Simulation summary

NaLaZr2O6 (Amm2, No. 38) | GGA-PBEsol (remark: without LO-TO splitting) | highest phonon wavenumber at q = 0 (without LO–TO splitting) 758 1/cm
HfNb3Si4 (Pm) | GGA-PBE | ⟨dNN⟩ (Nb site, 7-fold coordination) 2.677 Å
Ga3AsP2O12 (C2), -1.6% biaxial strain in the (001) plane | DFT-LDA | calculated Eg 3.73 eV
chalcopyrite AgInSe2 (I-42d), at 3 GPa | GGA-PBEsol | ΔV/V0 -4.759 %
Ag4AlVO6 (F222, No. 22), uniaxial strain ε = +1% along [010] | GGA-PBE | total energy per atom referenced to zero strain 0.141 meV/atom | uniaxial stress σ (positive in tension) 0.518 GPa
ordered Ta0.5Nb0.5P (Pmm2, No. 25) | GGA-PBE (remark: doubtful) | density of states N(E) averaged over approximately EF ± 0.2 eV 0.098 states/eV per atom
MoSe2, sheet, -3% biaxial strain in its plane | HSE06 hybrid DFT | ionization potential 5.61 eV
ScN (scandium nitride) (P6_3/mmc, No. 194), (0001)-plane biaxial strain: -0.75% | optB88-vdW | directionally averaged hole effective mass (harmonic mean) 0.343 m0 | total energy per atom referenced to zero strain 1.670 meV/atom | half-trace of the in-plane stress tensor (compression negative) -2.698 GPa